Simulation summary

[r2SCAN+rVV10] C6H10Cl6O2 (P21/c): elastic constant (C46) = -0.5 GPa
[r2SCAN+rVV10] C20H12Cd3N14S6 (P-1): elastic constant (C44) = 11.4 GPa, elastic constant (C55) = 8.0 GPa, elastic constant (C66) = 9.0 GPa, elastic constant (C14) = -0.3 GPa, elastic constant (C15) = 1.4 GPa, elastic constant (C16) = -0.9 GPa
[r2SCAN] Sr2Ir3PdGe4 (P-4m2): elastic constant (C11) = 163 GPa, elastic constant (C12) = 94.0 GPa, elastic constant (C13) = 113 GPa, elastic constant (C33) = 169 GPa, elastic constant (C44) = 48.8 GPa, elastic constant (C66) = 8.8 GPa
[r2SCAN+U] Ba3ZnMo2O9 (C2): elastic constant (C46) = -15.3 GPa
[r2SCAN+rVV10] Bi2Te2Se (P21/m): elastic constant (C46) = 9.9 GPa
[r2SCAN] LaAu2In (Pmmn): elastic constant (C44) = 2.1 GPa, elastic constant (C55) = 15.1 GPa, elastic constant (C66) = 33.4 GPa
[r2SCAN] GdTa3O9 (P21/m): elastic constant (C46) = -3.9 GPa
[r2SCAN] YNiGaAl3 (Cmcm): elastic constant (C11) = 192 GPa, elastic constant (C12) = 44.5 GPa, elastic constant (C13) = 74.3 GPa, elastic constant (C22) = 182 GPa, elastic constant (C23) = 57.7 GPa, elastic constant (C33) = 150 GPa
[r2SCAN] Tl2Cu2SnS4 (Ibam): elastic constant (C44) = 4.9 GPa, elastic constant (C55) = 21.1 GPa, elastic constant (C66) = 22.3 GPa
[r2SCAN] Rh3Cu (C2/m): elastic constant (C46) = 31.3 GPa
[r2SCAN+U] Ag2NiTeO6 (P-1): elastic constant (C11) = 197 GPa, elastic constant (C12) = 52.9 GPa, elastic constant (C13) = 128 GPa, elastic constant (C22) = 113 GPa, elastic constant (C23) = 107 GPa, elastic constant (C33) = 274 GPa
[r2SCAN] Sr3Ni2Ge4 (C2/m): elastic constant (C46) = -3.5 GPa
[r2SCAN+rVV10] Na3ErCl6 (P21/c): elastic constant (C44) = 11.6 GPa, elastic constant (C55) = 9.4 GPa, elastic constant (C66) = 16.0 GPa, elastic constant (C15) = -1.2 GPa, elastic constant (C25) = -0.1 GPa, elastic constant (C35) = 3.8 GPa
[r2SCAN+U] MgMnV5O12 (P1): elastic constant (C44) = 29.3 GPa, elastic constant (C55) = 50.5 GPa, elastic constant (C66) = 52.0 GPa, elastic constant (C14) = 6.2 GPa, elastic constant (C15) = 14.0 GPa, elastic constant (C16) = 9.1 GPa
[r2SCAN+rVV10] SnSO4 (tin(II) sulfate) (P-1): elastic constant (C45) = -1.4 GPa, elastic constant (C46) = 1.9 GPa, elastic constant (C56) = -2.8 GPa
[r2SCAN] Y6RhGa2 (P-62m): elastic constant (C11) = 92.0 GPa, elastic constant (C12) = 53.2 GPa, elastic constant (C13) = 49.0 GPa, elastic constant (C33) = 95.4 GPa, elastic constant (C44) = 40.2 GPa